Simulation summary

| compound | symmetry | system | functional | remark | result | experiment |
|---|---|---|---|---|---|---|
| AgSc15O16(SeO3)8 | P1 | - | r²SCAN | the magnetic order is undecided | maximum local moment m_max 0.72 Bohr magnetons; magnetisation μ0M 0.03 T; energy gain of the FM state over the most stable alternative spin configuration 0.0 meV per magnetic atom | - |
| Y8Rh3Pt21 | Fm-3m | - | r²SCAN | - | enthalpy of formation -0.99 eV atom⁻¹ | - |
| Gd₈Ti₇O₂₄ | P1̄, No. 2 | ion: Cu, by: interstitial, directions: 1 | a learned potential (on structures that it relaxed and DFT didn't) | - | MLFF-predicted migration energy Em of Cu_i along the easiest route 3.66 eV | - |
| Co3FeNb2O9 | P-3 | - | r2SCAN+rVV10 | - | bulk modulus 184 GPa | - |
| Ta3MoS6 | P63/mcm | (0001) surface | r2SCAN+rVV10 | - | specific surface energy 1.15 J/m^2 | - |
| Zn₁₅Hf₁₆RuO₄₈ | R3, No. 146 | - | HSE06 | - | total magnetic moment per atom 0.00 Bohr magnetons per atom | - |
| UV2O8 | Pnma | - | r²SCAN | - | crystallographic density Dx 4.21 g/cm³; formation energy ΔEcp relative to the most competing phases -22 meV/atom; cohesive energy per atom 6.19 eV atom⁻¹ | density = 4.43 g/cm³ (orthorhombic, experimental density) |
| Ca₂Ga₂O₅ | Ima2, No. 46 | - | HSE06 | - | total magnetic moment per atom 0.00 Bohr magnetons per atom | - |
| SmPt₃Ge (201) surface | P4/nmm, No. 129 | - | r²SCAN | - | specific surface energy 1.17 J/m^2 | - |
| La₂CeYTi₂O₁₀ | Pmn2₁, No. 31 | - | r²SCAN | - | crystallographic density Dx 5.33 g/cm³; formation energy ΔEcp relative to the most competing phases 8 meV/atom; cohesive energy per atom 7.04 eV atom⁻¹ | - |
| Pb₂AlTaO₆ (211) surface | Fm3̄m, No. 225 | - | r²SCAN | - | specific surface energy 0.96 J/m^2 | - |
| antiperovskite Co₃ZnN (100) surface | - | non-spin-polarized | r²SCAN | - | specific surface energy 1.68 J/m^2 | - |